First-principles data

crystal	space group	theory	result
BaCoSe2O6	Pnma	r²SCAN+U	centroid of the Ba-projected phonon DOS 87 cm-1; centroid of the Co-projected phonon DOS 201 cm-1; centroid of the Se-projected phonon DOS 258 cm-1; centroid of the O-projected phonon DOS 416 cm-1
PdSrBaF6	Aea2	r²SCAN	centroid of the Ba-projected phonon DOS 111 cm-1; centroid of the Sr-projected phonon DOS 134 cm-1; centroid of the Pd-projected phonon DOS 187 cm-1; centroid of the F-projected phonon DOS 262 cm-1
GaCuCl4	P-42c	r²SCAN	centroid of the Cu-projected phonon DOS 90 cm-1; centroid of the Ga-projected phonon DOS 191 cm-1; centroid of the Cl-projected phonon DOS 181 cm-1
Cr5GaSe8	F-43m	r²SCAN	average phonon frequency ⟨ω⟩ 175 cm-1; Debye temp. (from avg. phonon frequency) 336 K; width of the widest forbidden frequency range between phonon bands 6 cm-1; zero-point vibrational energy 32.5 meV atom⁻¹; specific isochoric heat capacity c_v at T = 298 K 0.340 J/(g K)
PdNdKO3	C2/m	r²SCAN	centroid of the K-projected phonon DOS 137 cm-1; centroid of the Nd-projected phonon DOS 136 cm-1; centroid of the Pd-projected phonon DOS 193 cm-1; centroid of the O-projected phonon DOS 380 cm-1
MnRb3O3	P2_1/c	r²SCAN+U	centroid of the Rb-projected phonon DOS 90 cm-1; centroid of the Mn-projected phonon DOS 261 cm-1; centroid of the O-projected phonon DOS 334 cm-1
NiSeO4	Cmcm	r²SCAN+U	centroid of the Ni-projected phonon DOS 210 cm-1; centroid of the Se-projected phonon DOS 343 cm-1; centroid of the O-projected phonon DOS 471 cm-1
CdZn2Se3	Cc	r²SCAN+rVV10	centroid of the Cd-projected phonon DOS 103 cm-1; centroid of the Zn-projected phonon DOS 146 cm-1; centroid of the Se-projected phonon DOS 158 cm-1
Dy2EuS4	Pnma	r²SCAN	centroid of the Eu-projected phonon DOS 80 cm-1; centroid of the Dy-projected phonon DOS 107 cm-1; centroid of the S-projected phonon DOS 227 cm-1
NaPrTe2	Fd-3m	r²SCAN+rVV10	centroid of the Na-projected phonon DOS 128 cm-1; centroid of the Pr-projected phonon DOS 98 cm-1; centroid of the Te-projected phonon DOS 93 cm-1
Ir2Y5O12	C2/m	r²SCAN	average phonon frequency ⟨ω⟩ 334 cm-1; Debye temp. (from avg. phonon frequency) 642 K; width of the widest forbidden frequency range between phonon bands 0 cm-1; zero-point vibrational energy 62.2 meV atom⁻¹; specific isochoric heat capacity c_v at T = 298 K 0.366 J/(g K)
Bi2O2S	Pnnm	r²SCAN	centroid of the Bi-projected phonon DOS 91 cm-1; centroid of the O-projected phonon DOS 368 cm-1; centroid of the S-projected phonon DOS 150 cm-1
SrMn(SO4)2	R-3	r²SCAN+U	centroid of the Sr-projected phonon DOS 101 cm-1; centroid of the Mn-projected phonon DOS 178 cm-1; centroid of the S-projected phonon DOS 687 cm-1; centroid of the O-projected phonon DOS 507 cm-1
Zn3Ru	I4/mmm	r²SCAN	centroid of the Ru-projected phonon DOS 155 cm-1; centroid of the Zn-projected phonon DOS 163 cm-1
V2Fr3Br9	P6_3/mmc	r²SCAN+U+rVV10	centroid of the Fr-projected phonon DOS 43 cm-1; centroid of the V-projected phonon DOS 216 cm-1; centroid of the Br-projected phonon DOS 102 cm-1
Bi2LuO4Cl	P4/mmm	r²SCAN	centroid of the Lu-projected phonon DOS 120 cm-1; centroid of the Bi-projected phonon DOS 117 cm-1; centroid of the O-projected phonon DOS 402 cm-1; centroid of the Cl-projected phonon DOS 120 cm-1
CuAl5Se8	C2	r²SCAN	centroid of the Cu-projected phonon DOS 117 cm-1; centroid of the Al-projected phonon DOS 307 cm-1; centroid of the Se-projected phonon DOS 150 cm-1
MgCsH3	R-3m	r²SCAN	centroid of the Cs-projected phonon DOS 65 cm-1; centroid of the Mg-projected phonon DOS 238 cm-1; centroid of the H-projected phonon DOS 841 cm-1
perovskite TiGdO3	-	r²SCAN+U	centroid of the Gd-projected phonon DOS 126 cm-1; centroid of the Ti-projected phonon DOS 304 cm-1; centroid of the O-projected phonon DOS 399 cm-1
NbOF3	Aem2	r²SCAN+rVV10	centroid of the Nb-projected phonon DOS 271 cm-1; centroid of the O-projected phonon DOS 440 cm-1; centroid of the F-projected phonon DOS 305 cm-1
NiGeO3	R-3	r²SCAN+U	centroid of the Ni-projected phonon DOS 227 cm-1; centroid of the Ge-projected phonon DOS 286 cm-1; centroid of the O-projected phonon DOS 504 cm-1
Al2Ag2TeS3	C2	r²SCAN	centroid of the Ag-projected phonon DOS 67 cm-1; centroid of the Al-projected phonon DOS 314 cm-1; centroid of the Te-projected phonon DOS 115 cm-1; centroid of the S-projected phonon DOS 253 cm-1
infinite-layer NiLaO2	-	r²SCAN+U	average phonon frequency ⟨ω⟩ 252 cm-1; Debye temp. (from avg. phonon frequency) 483 K; width of the widest forbidden frequency range between phonon bands 0 cm-1; zero-point vibrational energy 46.8 meV atom⁻¹; specific isochoric heat capacity c_v at T = 298 K 0.376 J/(g K)
Cd3HgSe4	P-43m	r²SCAN+rVV10	centroid of the Hg-projected phonon DOS 58 cm-1; centroid of the Cd-projected phonon DOS 99 cm-1; centroid of the Se-projected phonon DOS 148 cm-1
RhScBa3O6	R-3c	r²SCAN	centroid of the Ba-projected phonon DOS 111 cm-1; centroid of the Sc-projected phonon DOS 289 cm-1; centroid of the Rh-projected phonon DOS 242 cm-1; centroid of the O-projected phonon DOS 378 cm-1
MnAsSe4	C2/m	r²SCAN+rVV10	centroid of the Mn-projected phonon DOS 223 cm-1; centroid of the As-projected phonon DOS 151 cm-1; centroid of the Se-projected phonon DOS 140 cm-1
Mn2Ti3O8	C2/m	r²SCAN+U	centroid of the Mn-projected phonon DOS 173 cm-1; centroid of the Ti-projected phonon DOS 300 cm-1; centroid of the O-projected phonon DOS 437 cm-1
pyrochlore Sn2Dy2O7	-	r²SCAN	centroid of the Dy-projected phonon DOS 121 cm-1; centroid of the Sn-projected phonon DOS 224 cm-1; centroid of the O-projected phonon DOS 441 cm-1
Pt2Y5O12	C2/m	r²SCAN	centroid of the Y-projected phonon DOS 183 cm-1; centroid of the Pt-projected phonon DOS 208 cm-1; centroid of the O-projected phonon DOS 431 cm-1
InZnPS	R3m	r²SCAN	centroid of the Zn-projected phonon DOS 130 cm-1; centroid of the In-projected phonon DOS 128 cm-1; centroid of the P-projected phonon DOS 314 cm-1; centroid of the S-projected phonon DOS 237 cm-1
BaCoTeO6	C2	r²SCAN+U	centroid of the Ba-projected phonon DOS 94 cm-1; centroid of the Co-projected phonon DOS 332 cm-1; centroid of the Te-projected phonon DOS 245 cm-1; centroid of the O-projected phonon DOS 456 cm-1
GaAg2CaF8	P2/m	r²SCAN	centroid of the Ag-projected phonon DOS 114 cm-1; centroid of the Ca-projected phonon DOS 211 cm-1; centroid of the Ga-projected phonon DOS 249 cm-1; centroid of the F-projected phonon DOS 267 cm-1